First-principles data

With PBE, we obtain for CdZnAl<sub>4</sub>O<sub>8</sub> in C2/m (remark: doubtful) a hole mass (harmonic mean over directions) of 1.808 m_e.
With PBE, we obtain for Sn2SiHfO8 in Pmmm a hole mass (harmonic mean over directions) of 2.046 m_e.